cubic Ir (space group Fm-3m, no. 225), freestanding 1.36 nm (110) film, 10-layer slab at 300 K, current in the [1-10] direction by PBEsol + non-self-consistent spin-orbit coupling on rescaled r2SCAN geometries (remark: not checked against measurements) -> ballistic conductance per width (Fermi level shifted by -0.2 eV) 23.0 G₀/nm, ballistic conductance per width (Fermi level shifted by -0.1 eV) 24.4 G₀/nm, ballistic conductance per width (Fermi level shifted by +0.1 eV) 23.9 G₀/nm, ballistic conductance per width (Fermi level shifted by +0.2 eV) 23.7 G₀/nm
cubic Rh (space group Fm-3m, no. 225), freestanding 1.76 nm (111) film, 8 atomic planes, ordered array of 8 N adatoms per nm² on the upper surface, at 300 K, current flow in the [10-1] direction by PBEsol on rescaled r2SCAN geometries (remark: not checked against measurements; functionals differ widely on its moments) -> ballistic conductance per width 35.1 G₀/nm, ballistic conductance per cross-sectional area 1.56 ×10¹⁵ S/m², ratio to the bulk's ballistic conductance per area 0.671, ratio to the bulk's conductivity (at the same constant relaxation time) 0.439